Calculated properties

compound; symmetry; functional; dNN(Ni–Rh) [Å]; dNN(Ru–Rh) [Å]
NiRu₂Rh₂; C2/c; r²SCAN; 2.61; 2.61